Calculations on ordered Ga0.375Al0.625As (space group P3m1) with PBE yield a hole mass (harmonic mean over directions) of 0.179 m_e.
Calculations on cubic calcium hafnate (at 12 GPa) with r2SCAN (remark: doubtful) yield a hole mass (harmonic mean over directions) of 1.221 m_e.
Calculations on ordered InGa0.5Al0.5S3 (space group P-6m2) (at 0.5 GPa) with PBE yield a hole mass (harmonic mean over directions) of 0.819 m_e.
With SCAN, we obtain for Sr2ScTaO6 (space group C2/m) (remark: doubtful) a hole mass (harmonic mean over directions) of 2.198 m_e.
With RPBE, we obtain for cubic lead hafnate (space group Pm-3m) (remark: doubtful) a hole mass (harmonic mean over directions) of 0.490 m_e.
With PBEsol, we obtain for Na2LiAlH6 (space group Fm-3m) (-1% uniaxial strain along [110]) (remark: doubtful) a hole mass (harmonic mean over directions) of 0.594 m_e.
Calculations on aluminum selenide (Al2Se3) (space group R3) (+1.5% biaxial strain in the (0001) plane) with PBE+D4 yield a hole mass (harmonic mean over directions) of 1.243 m_e, an energy relative to the unstrained cell of 3.230 meV/atom and a mean in-plane stress, positive in tension of 1.387 GPa.
With AM05, we obtain for GeSi6C7 (space group R3m) a hole mass (harmonic mean over directions) of 0.615 m_e.
With PBEsol, we obtain for LaBN2 (space group P-1) (-3% biaxial strain in the (010) plane) a hole mass (harmonic mean over directions) of 1.523 m_e, an energy relative to the unstrained cell of 18.93 meV/atom and a mean in-plane stress, positive in tension of -8.260 GPa.
Calculations on ordered Sc0.6In0.4N (space group I4/mmm) with PBE (remark: doubtful: the gap is so narrow that the bands may be inverted) yield a hole mass (harmonic mean over directions) of 0.476 m_e.
Calculations on B4N3P (space group Cm) with optB88-vdW yield a hole mass (harmonic mean over directions) of 0.365 m_e.
Calculations on Mg6ZnS7 (space group R-3m) (-2.25% biaxial strain in the (0001) plane, other dimensions held) with PBE (remark: doubtful) yield a hole mass (harmonic mean over directions) of 1.024 m_e.
Calculations on tetragonal lithium indium oxide (+3% biaxial strain in the (001) plane) with PBEsol+D3(BJ) (remark: doubtful) yield a hole mass (harmonic mean over directions) of 1.296 m_e.
With PBEsol, we obtain for Hf2TiO6 (space group Immm) (remark: doubtful) a hole mass (harmonic mean over directions) of 0.663 m_e.
With LAK, we obtain for Pb2SnTiO6 (space group Pmm2) a hole mass (harmonic mean over directions) of 0.627 m_e.
Calculations on IGZO (InGaZnO4) (space group R3m) (+0.75% biaxial strain in the (0001) plane) with r2SCAN yield a hole mass (harmonic mean over directions) of 1.167 m_e.
With PBE, we obtain for GeSc2Se2Te2 (space group I-4m2) (-1.2% biaxial strain in the (001) plane) a hole mass (harmonic mean over directions) of 0.231 m_e, an energy relative to the unstrained cell of 3.454 meV/atom and a mean in-plane stress, positive in tension of -1.741 GPa.
With WC, we obtain for scheelite-type sodium perrhenate (+1.2% biaxial strain in the (001) plane) a hole mass (harmonic mean over directions) of 3.056 m_e, an energy relative to the unstrained cell of 0.488 meV/atom and a mean in-plane stress, positive in tension of 0.586 GPa.
With PBE, we obtain for ordered Cs0.5Rb0.5LuSe2 (space group P1) a hole mass (harmonic mean over directions) of 0.406 m_e and an energy relative to the C2/m order of 0.101 meV/atom.
Calculations on a sheet of BiSb3Te6 (+0.5% biaxial strain in its plane) with PBE+D3(BJ) (remark: doubtful) yield a hole mass (harmonic mean over directions) of 0.443 m_e.
With LDA, we obtain for KLiTe (space group P4/nmm) (+3% biaxial strain in the (001) plane, other dimensions held) (remark: doubtful) a hole mass (harmonic mean over directions) of 0.598 m_e.
With PBE+rVV10L, we obtain for 4H-silicon carbide (+0.8% biaxial strain in the (11-20) plane) a hole mass (harmonic mean over directions) of 0.689 m_e. Experiment gives unstrained SiC (4H, P63mc) a hole mass of 1 m_e (300 K).
With GLLB-SC, we obtain for ordered Na0.5Li0.5NbO3 (space group R3) (-3.6% biaxial strain in the (0001) plane) (remark: doubtful) a hole mass (harmonic mean over directions) of 3.142 m_e.
Calculations on Si2GeN4 (space group P21/m) (+1.2% biaxial strain in the (100) plane) with PBEsol yield a hole mass (harmonic mean over directions) of 1.103 m_e, an energy relative to the unstrained cell of 4.144 meV/atom and a mean in-plane stress, positive in tension of 5.079 GPa.